DFT results

Experimentally, Mn3Ga (cubic D0_3, Fm-3m) has a saturation moment per atom of 0.133 μB (film, 300 K, on V-buffered MgO, possible atomic disorder). Calculations on cubic Mn3Ga (Fm-3m, cubic) with PBE (remark: not the ground state) yield a magnetic moment of 0.8 μ_B/atom.

With LDA, we obtain for a 2D form of monoclinic chromium thiophosphate (C2/m, monoclinic) (2 layers) a largest single-site spin moment (m_max) of 3.114 μB.

Calculations on orthorhombic ordered W0.75Mo0.25Se2 (Imm2, orthorhombic) with rVV10 yield a cell length a of 3.353 Å, a b lattice parameter of 26.33 Å and a unit-cell edge length c of 5.809 Å.

Calculations on the (100) face of tetragonal ordered MgS0.8Te0.2 (I-4m2, tetragonal) (8.3 Å film) with PBEsol yield a calculated band gap E_g of 1.8 eV.

With GLLB-SC, we obtain for orthorhombic CdHgZnTe3 (Imm2, orthorhombic) a m_e* of 0.04 mₑ.

Calculations on trigonal PtCu2 (P-3m1, trigonal) with SevenNet-l3i5 (machine-learned potential) yield a volume of 13 Å³ per atom.

With PBEsol, we obtain for rhombohedral ScGaO3 (R32, rhombohedral) (remark: doubtful) a hole effective mass m_h* harmonically averaged over directions of 1.412 mₑ.

With PBE, we obtain for the (110) face of ZB gallium arsenide (4.1 Å film) an avg. NN distance r_NN of 2.438 Å, a separation of the film's two opposite outermost atomic planes of 2.544 Å and a minimum distance between any two atoms of 2.438 Å.